Calculated properties

## Si-doped Σ9 (114)[1-10] symmetric tilt grain boundary in bcc Mo, replacing molybdenum 1.3 Å from the grain-boundary plane, one solute atom for every 0.84 nm²
r2SCAN results
remark: this method missed its lab check
segregation energy from a substitutional site in bulk Mo (negative if bound): -0.55 eV